Computed values

| Crystal | Symmetry | System | Functional | Remark | PAW-sphere p spin population of the atom [electrons] |
|---|---|---|---|---|---|
| quartz (SiO$_{2}$) | P3$_{2}$21, no. 154 | interstitial Si, charge +1, spin 1/2, about C1 symmetry, nucleus: O with 2 Si at 1.61 to 1.63 Å, 1.61 Å from the atom with the most spin | HSE06 | the state is in doubt | 0.051 |